{"formula": "ordered In1.5Al0.5O3", "sg": "R3", "case": "under uniaxial strain of +1.5% in the [1-100] direction, other dimensions fixed", "xc": "SevenNet-0 (machine-learned potential)", "E_strained − E_unstrained [meV per atom]": 2.282, "longitudinal stress in uniaxial tension (+) or compression (−) [GPa]": 4.003}
{"formula": "tetragonal zirconia", "case": "(001) in-plane biaxial strain of -2.4%", "xc": "MACE-MPA-0 (machine-learned potential)", "E_strained − E_unstrained [meV per atom]": 21.73, "average in-plane stress (σ_xx + σ_yy)/2 (tensile > 0) [GPa]": -12.66}
{"formula": "BaZnF4 (barium zinc fluoride)", "sg": "Cmc21", "case": "uniaxial strain ε = -0.5% along [100]", "xc": "GGA-PBEsol", "E_strained − E_unstrained [meV per atom]": 0.090, "longitudinal stress in uniaxial tension (+) or compression (−) [GPa]": -0.392}
{"formula": "MoSeTe", "case": "sheet, +1.5% biaxial strain in its plane", "xc": "PET-MAD-S 1.6 (machine-learned potential)", "E_strained − E_unstrained [meV per atom]": 5.389, "avg. in-plane σ_2D (tension > 0) [N/m]": 1.642}
{"formula": "orthorhombic potassium niobate", "case": "(100) in-plane biaxial strain of -2.25%", "xc": "GGA-PBE", "remark": "doubtful: it includes the strain energy of another functional's geometry", "E_strained − E_unstrained [meV per atom]": 37.36}
{"formula": "Cu1 In1 P4 Sn2", "sg": "I-4", "case": "+3.6% shear, axes [100] and [001]", "xc": "GGA-PBEsol", "E_strained − E_unstrained [meV per atom]": 4.671, "shear stress [GPa]": 1.798}
{"formula": "Zr4TiN5", "sg": "C2/m", "case": "+3% biaxial strain in the (001) plane, other dimensions held", "xc": "GGA-PBE", "remark": "doubtful", "E_strained − E_unstrained [meV per atom]": 35.70}
{"formula": "Nb3 W4", "sg": "Cm", "case": "+3% shear, axes [010] and [001]", "xc": "GGA-PBE", "E_strained − E_unstrained [meV per atom]": 5.120, "shear stress [GPa]": 3.213}
{"formula": "Al4 S2 Se1 Te1", "sg": "P3m1", "case": "uniaxial strain ε = -1.5% along [1-100]", "xc": "PBE+D3(BJ)", "E_strained − E_unstrained [meV per atom]": 1.603, "longitudinal stress in uniaxial tension (+) or compression (−) [GPa]": -1.288}
{"formula": "Be2 Cd1 Hg1 S4", "sg": "P3m1", "case": "uniaxial strain ε = +0.75% along [0001]", "xc": "PBE+rVV10L", "E_strained − E_unstrained [meV per atom]": 0.423, "longitudinal stress in uniaxial tension (+) or compression (−) [GPa]": 0.972}
{"formula": "ordered Hf0.25Zr0.75O2", "sg": "Amm2", "case": "-3% (001) biaxial strain, out-of-plane dimension fixed", "xc": "SevenNet-0 (machine-learned potential)", "E_strained − E_unstrained [meV per atom]": 35.44, "average in-plane stress (σ_xx + σ_yy)/2 (tensile > 0) [GPa]": -16.66}
{"formula": "Al2 As1 C1 Tl1", "sg": "P4mm", "case": "(001) in-plane biaxial strain of +3%", "xc": "PET-OMat-S (machine-learned potential)", "E_strained − E_unstrained [meV per atom]": 15.18, "average in-plane stress (σ_xx + σ_yy)/2 (tensile > 0) [GPa]": 3.752}
{"formula": "Li1 Na1 O6 Ta2", "sg": "R3", "case": "uniaxial strain ε = -1.5% along [0001]", "xc": "MACE-MPA-0 (machine-learned potential)", "E_strained − E_unstrained [meV per atom]": 1.463, "longitudinal stress in uniaxial tension (+) or compression (−) [GPa]": -2.658}
{"formula": "ordered Sb2Te1.5Se1.5", "sg": "Cm", "case": "-2.25% (001) biaxial strain, out-of-plane dimension fixed", "xc": "PET-OMAD-S (machine-learned potential)", "E_strained − E_unstrained [meV per atom]": 7.581, "average in-plane stress (σ_xx + σ_yy)/2 (tensile > 0) [GPa]": -2.063}
{"formula": "zinc-blende GaSb", "sg": "F-43m", "case": "+1% biaxial strain in the (001) plane", "xc": "RPBE+D3", "E_strained − E_unstrained [meV per atom]": 1.290, "average in-plane stress (σ_xx + σ_yy)/2 (tensile > 0) [GPa]": 0.722}
{"formula": "Hf1 O5 W1", "sg": "Pm", "case": "(100) in-plane biaxial strain of -0.75%", "xc": "GGA-PBE", "E_strained − E_unstrained [meV per atom]": 1.280, "average in-plane stress (σ_xx + σ_yy)/2 (tensile > 0) [GPa]": -1.686}
{"formula": "GeSi2C2Sn", "sg": "P3m1", "case": "+3.6% biaxial strain in the (0001) plane, other dimensions held", "xc": "PET-MAD-S 1.6 (machine-learned potential)", "E_strained − E_unstrained [meV per atom]": 30.66, "average in-plane stress (σ_xx + σ_yy)/2 (tensile > 0) [GPa]": 8.142}
{"formula": "NaMnO2 (sodium manganese dioxide)", "sg": "P-1", "case": "uniaxial strain ε = +0.5% along [001]", "xc": "PET-OMat-S (machine-learned potential)", "E_strained − E_unstrained [meV per atom]": 0.132, "longitudinal stress in uniaxial tension (+) or compression (−) [GPa]": 0.762}
{"formula": "argutite (germanium dioxide)", "case": "+2% (100) biaxial strain, out-of-plane dimension fixed", "xc": "rigid-ion Morse (force field)", "E_strained − E_unstrained [meV per atom]": 15.35, "average in-plane stress (σ_xx + σ_yy)/2 (tensile > 0) [GPa]": 12.53}
{"formula": "NbV3O8", "sg": "Cmmm", "case": "+1.12% shear strain between [001] and [010]", "xc": "MACE-MPA-0 (machine-learned potential)", "E_strained − E_unstrained [meV per atom]": 0.356, "shear stress [GPa]": 0.923}
{"formula": "VTaO4", "sg": "Cmmm", "case": "-0.5% biaxial strain in the (100) plane", "xc": "PET-OMat-S (machine-learned potential)", "E_strained − E_unstrained [meV per atom]": 0.867, "average in-plane stress (σ_xx + σ_yy)/2 (tensile > 0) [GPa]": -2.476}
{"formula": "Ga1 In1 Se1 Te1", "sg": "P-3m1", "case": "(0001) in-plane biaxial strain of -1%", "xc": "PBE+D3(BJ)", "E_strained − E_unstrained [meV per atom]": 1.457, "average in-plane stress (σ_xx + σ_yy)/2 (tensile > 0) [GPa]": -0.680}
{"formula": "As (arsenic)", "case": "2D sheet, +1% in-plane uniaxial strain perpendicular to the shortest lattice vector", "xc": "GGA-PBEsol", "E_strained − E_unstrained [meV per atom]": 0.131, "σ_2D (uniaxial, tensile positive) [N/m]": 0.113}
{"formula": "rhombohedral barium titanate", "sg": "R3m", "case": "uniaxial strain ε = -1.5% along [0001]", "xc": "rigid-ion Morse (force field)", "remark": "doubtful", "E_strained − E_unstrained [meV per atom]": 2.860, "longitudinal stress in uniaxial tension (+) or compression (−) [GPa]": -4.756}